Q: What does DFT (LDA) give for the (001) surface of Mo2Rh2Pt5 (C2/m) (15.6 Å film)?
A: The near-Fermi-level density of states (DOS, window half-width ≈ 0.2 eV) is 1.094 states/eV per atom.

Q: What does PET-MAD-S 1.6 (machine-learned potential) give for molybdenum-site lead in tetragonal ordered W0.8Mo0.2 (No. 87) (1 of 5 replaced)?
A: The ΔE_sub is 3.50 eV.

Q: What does DFT-PBEsol give for tetragonal ordered PbS0.5Se0.5(101) surface (No. 129) (slab thickness = 12.3 Å)?
A: The γ_surf is 0.43 J/m2.

Task: estimate the DFT-HSE06 result for monoclinic Ca2MnV2O8 (No. 12).
Answer: max. atomic spin moment ms 2.733 μ_B and ΔH_mix relative to Ca2V3O8 (C2/m) and Ca2Mn3O8 (C2/m) -7.730 meV/atom

Task: estimate the GFN1-xTB (tight binding) result for trigonal GaB5P6 (No. 156).
Answer: near-Fermi-level density of states (DOS, window half-width ≈ 0.4 eV) 0.061 states/eV per atom

Q: What does DFT-r2SCAN give for tetragonal VMo2B2(101) surface (No. 127) (slab thickness = 9.6 Å)?
A: The near-Fermi-level density of states (DOS, window half-width ≈ 0.2 eV) is 0.507 states/eV per atom.

Task: estimate the DFT-HSE06 result for Hf2Se3 (R-3) (remark: doubtful: it includes the strain energy of another functional's geometry).
Answer: formation energy -1.42 eV/atom

Task: estimate the DFT-r2SCAN result for a neutral sulfur-on-tellurium antisite (site 1 of 5) in monoclinic Ge7S2Te5 (No. 8) (56-atom simulation cell, with respect to the elemental phases).
Answer: formation energy -0.20 eV

Task: estimate the DFT-PBEsol result for Fe2Si (P-3m1).
Answer: magnetic moment per atom 0.67 μB per atom

Q: What does DFT-PBEsol give for the neutral calcium vacancy (20-fold site) in monoclinic Ca3Pt6PdB2 (No. 12) (36-atom supercell)?
A: The near-Fermi-level density of states (DOS, window half-width ≈ 0.4 eV) is 0.340 states/eV per atom.

Q: What does DFT-r2SCAN give for the neutral antimony self-interstitial in tetragonal ordered Ca4Sb2.5P0.5 (No. 82) (28-atom supercell)?
A: The maximum host-atom displacement is 3.140 Å.

Q: What does DFT-PBEsol give for tetragonal Ti2GeO6(001) surface (No. 136) (slab thickness = 4.4 Å)?
A: The ionization potential (IP) is 5.07 eV.

Task: estimate the r2SCAN+rVV10 result for sulfur-site selenium (site 1 of 3) in monoclinic ordered GeSb2S1.5Te2.5 (No. 8) (1 of 9 replaced).
Answer: calculated E_gap (HOMO-LUMO) 0.000 eV

Task: estimate the DFT-PBEsol result for Bi substituting for Te (site 1 of 5) in MgCd2ZnTe4 (C2) (1 in 16) (remark: doubtful: it relaxed to a cell whose proportions differ from the given one's by over 8%).
Answer: calculated max. energy gap near EF 0.851 eV and calculated E_gap (HOMO-LUMO) 0.000 eV

Q: What does DFT-r2SCAN give for molybdenum-site iron in orthorhombic W2MoAl (No. 40) (1 of 8 replaced)?
A: The ΔE_sub is 1.50 eV.

Task: estimate the DFT-r2SCAN result for monoclinic Pd2Pt7AuAg (No. 8).
Answer: mean bond length at the Au site for 12-fold coordination 2.824 Å and mean bond length at the Pt site for 12-fold coordination 2.804 Å

Q: What does vdW-DF3-opt2 give for hexagonal LaAlGe (No. 194)?
A: The near-Fermi-level density of states (DOS, window half-width ≈ 0.4 eV) is 0.425 states/eV per atom.

Q: What does rVV10 give for monoclinic TaSeS (No. 8)?
A: The D_calc is 7.473 g/cc, the mean nearest-neighbour distance is 2.536 Å, the unit-cell parameter a is 25.08 Å, the b lattice parameter is 3.466 Å, the lattice parameter c is 5.994 Å and the conventional unit-cell parameter β is 95.09 °.

Q: What does MACE-MPA-0 (machine-learned potential) give for hexagonal Hf2Co3Ge (No. 194)?
A: The formation energy is -0.51 eV/atom.

Q: What does DFT-PBEsol give for a neutral V vacancy in SrBiVO5 (P-1) (32-atom cell)?
A: The calculated E_gap (HOMO-LUMO) is 0.782 eV.

Task: estimate the DFT-PBEsol result for monoclinic Ag2FeSnSe2S2 (No. 7) (remark: not the ground state).
Answer: formation energy -0.20 eV/atom

Task: estimate the DFT-r2SCAN result for trigonal Ca2LaFe3O9 (No. 164).
Answer: D_calc 5.334 g/cc, mean nearest-neighbour distance 2.053 Å, unit-cell parameter a 5.379 Å, lattice parameter c 6.592 Å and mean bond length at the Ca site for 12-fold coordination 2.694 Å

Q: What does DFT-r2SCAN give for a neutral La vacancy in LaGaSe2 (C2) (32-atom cell)?
A: The calculated max. energy gap near EF is 0.608 eV and the calculated E_gap (HOMO-LUMO) is 0.000 eV.

Task: estimate the DFT-r2SCAN result for selenium-site arsenic (next to 4 Cd) in tetragonal Cd2HgSe3 (No. 119) (1 of 15 replaced).
Answer: unit-cell parameter a 4.371 Å, lattice parameter c 18.27 Å, ⟨d⟩ from the doped site to its 4 NNs 2.589 Å and relative variation of the volume per atom -0.243 %